Calculated properties

Crystal & Functional & Si-I distance to the leaving ligand in the reactant [Å] & Total Wiberg-Mayer bond order to the leaving ligand & Relaxed force constant of the bond that breaks [N/m] & Bader charge on the leaving ligand in the reactant [e] & Electronic dissociation energy to unrelaxed fragments [kJ/mol] \\
\hline
the gas-phase reaction SiCl3I → SiCl3 + I & PBE0-D3(BJ) & 2.411 & 0.98 & 199 & -0.54 & 326 \\